HSE06 on r2SCAN+rVV10 geometries run on antipolar o-HfO2 (Pbca) with 3.12% of cation sites occupied by Mg and 3.12% by Mo, stress-free, one quasi-random Hf30MgMoO64 cell (remark: not checked against measurements) finished: highest occupied energy level vs. that of the polar Pca2_1 polymorph, aligned on the anions = -0.15 eV, conduction-band-minimum shift from the polar Pca21 phase's value, anion-aligned = -0.01 eV
r2SCAN molecular dynamics run on bare Mo(110), one impact of a neutral 25 eV Kr atom, incident along the normal, on a line that passes 0.87 Å from Mo at the top and 0.84 Å from Mo 2.1 Å below the top, slab at 0 K, depths below the host's highest atom, negative above it (remark: one trajectory, not a mean) finished: projectile depth d(t = 51.2 fs) = -1.09 angstrom, projectile depth d(t = 77 fs) = -1.07 angstrom, projectile depth d(t = 104.4 fs) = -1.61 angstrom, projectile depth d(t = 130.3 fs) = -2.25 angstrom, projectile depth d(t = 179.2 fs) = -3.50 angstrom, projectile depth d(t = 203.5 fs) = -4.12 angstrom
CCSD(T)//ωB97X-D3(BJ) run on the gas-phase ion-pair formation e⁻ + MoCpMe(CO) → MoCp(CO)⁺ + CH3⁻ + e⁻ (remark: not checked against measurements; some of this molecule's thresholds have a large triples correction; a ground state's spin is unsure) finished: E_th (thermochemical, 0 K) = 8.85 eV
HSE06 on r2SCAN geometries run on amorphous indium-gallium oxide (1:2 In:Ga), O atom (bonded to 1 In and 2 Ga; 3.42 Å from the defect) at an O vacancy (charge 0; the missing O was bonded to 2 In and 1 Ga; nearest metals In at 1.8 Å, Ga at 1.8 Å, In at 2.5 Å, Ga at 3.6 Å and Ga at 3.6 Å) (remark: such values missed their lab check; a learned potential made the glass) finished: nuclear quadrupole coupling constant C_Q of ¹⁷O = 4.36 MHz
PBEsol on r2SCAN geometries run on RuTi (Pm-3m), Nb substitutional on Ru (remark: not checked against measurements) finished: heat of solution of niobium (references: bulk Nb and bulk Ru) = 1.52 eV
r2SCAN+rVV10 run on a 6-atom Ru cluster on hydroxylated monoclinic HfO2(-111), with 2.3 terminal OH and 2.3 bridging OH per nm², lowest flat-lying form (remark: the flat form may be barely stable, or a saddle; the flat form isn't level) finished: r_min(Ru-Ru) within the cluster = 2.23 angstrom, d_min(O_surf) = 2.06 angstrom, overall charge state of the cluster from Bader charge analysis = 0.42 e, Σm_Hirshfeld over the cluster atoms (spin only) = 3.9 μ_B, adhesion energy relative to the free cluster frozen in its supported geometry (positive = bound) = 7.03 eV
DD-PBE0 on HSE06 geometries run on zinc-blende SiGe (F-43m), interstitial Zn, an ordered alloy, charge +1, spin 1/2, about Td symmetry, nucleus: Si with 4 Ge at 2.40 Å, 7.22 Å from the atom with the most spin, mean of 4 alike finished: integrated spin magnetization in the atom's Voronoi volume = 0.001 electrons
r2SCAN ΔSCF on HSE06 geometries run on SiO2/4H-SiC(1-100) interface, Si atom (bonded to 4 C at 1.86 to 1.89 Å; 2.6 Å from the defect's centre; 4.7 Å into the 4H-SiC from the interface) at interstitial H (charge +1; 2.9 Å into the 4H-SiC from the interface) in a stack (remark: atoms' shifts narrowly missed their lab check; one small model of the interface; the frozen core made Si's shifts 12% too large in test molecules) finished: ΔE_B(Si 2p) relative to the same atom in the defect-free system = 0.46 eV
ωB97M-V//ωB97X-D3(BJ) run on gas-phase ligand exchange TaH3Cp2 + SiH3N(CH3)2 → TaH2(N(CH3)2)Cp2 + SiH4 finished: κ_Eckart (highest TS, 100 °C) = 1, κ_Eckart (highest TS, 200 °C) = 1, κ_Eckart (highest TS, 300 °C) = 1, κ_Eckart (highest TS, 400 °C) = 1
r2SCAN with HSE06 band edges run on yttrium aluminum garnet (Y3Al5O12), Ar in an interstitial position, in the growth that favours it most, with chemical potentials relative to the elements of 0 eV for Ar (remark: a lower state may be missing; not checked against measurements) finished: defect formation energy ΔH_D,q (q = +1, E_F = E_V) = 5.99 eV, defect formation energy ΔH_D,q (q = 0, E_F = E_V) = 8.48 eV, formation energy (E_F = E_g/2) = 8.48 eV
DFT (r2SCAN) run on amorphous In-Ga-Zn-O (In:Ga:Zn = 2:1:3), O atom (bonded to 1 In, 1 Ga and 2 Zn; 2.84 Å from the defect) at an O vacancy holding one H (charge +1; as H on metal; the missing O was bonded to 2 In, 1 Ga and 1 Zn; nearest metals Ga at 1.7 Å, In at 2.2 Å, In at 2.5 Å, Zn at 2.5 Å and Ga at 3.2 Å) (remark: not checked against measurements; a learned potential made the glass; without the cell's charged background, about 0.2 eV higher per unit of positive charge; with the core hole its sign may differ) finished: O 1s BE shift (initial state only) vs. mean O BE of the defect-free film = 0.36 eV, defect-induced initial-state shift in the O 1s binding energy of the same atom = 0.25 eV
ωB97M-V with measured sublimation enthalpies and rev-vdW-DF2's formation energy of the solid run on reaction Ni(iPr-amd)2(g) + 2 SiH3N(CH3)2(g) → NiSi2(s) + 7 C2H4(g) + 6 HCN(g) + 9 H2(g), iPr-amd: N,N'-diisopropylacetamidinate (remark: this method missed its lab check) finished: ΔH_rxn(298 K) = 13.48 eV
G0W0@ωB97X-D3(BJ)//ωB97X-D3(BJ) run on gaseous Zr(GeH3)(NMe2)3, name: tris(dimethylamido)(germyl)zirconium (remark: not checked against measurements) finished: electron binding energy of occupied level 13, numbered downward from the highest with degenerate levels taken together = 23.0 eV, electron binding energy of occupied level 14, numbered downward from the highest with degenerate levels taken together = 27.1 eV, electron binding energy of occupied level 15, numbered downward from the highest with degenerate levels taken together = 35.9 eV
DFT (r2SCAN) run on amorphous In-Ga-Zn oxide (In:Ga:Zn = 5:1:3), Ga atom (neighbours O at 1.88, 1.93, 1.97, 2.00, 2.02 and 2.22 Å; nearest metal Ga at 2.96 Å), defect-free, quenched sample 6 (remark: not checked against measurements; a learned potential made the glass) finished: Ga 1s BE shift (initial state only) vs. mean Ga BE of the defect-free film = -0.20 eV
r2SCAN+rVV10 run on CoCl2(10-14) surface with one added formula unit of CoCl2, ligand transfer Cl* + Al(CH3)3 → CH3* + AlCl(CH3)2, which hands CH3 to the added Co atom (originally bonded to 4 Cl), 1.49 nm² cell (remark: this method missed its lab check on barriers; a higher saddle may lie on the way; a lower path may exist; the products lie above the transition state; the saddle covers only part of the step) finished: activation energy from the adsorbed state = 0.22 eV, E_TS − E_separated reactants = -0.97 eV, E_a,overall (largest rise from any state to a later one, incl. desorption) = 1.49 eV
r2SCAN on HSE06 geometries run on baddeleyite (ZrO2), Co substitutional on Zr, charge 0, spin 5/2, about C1 symmetry, nucleus: Co with 6 O at 1.84 to 2.15 Å, part of the defect and with the most spin finished: integrated spin magnetization in the atom's Voronoi volume = 3.100 electrons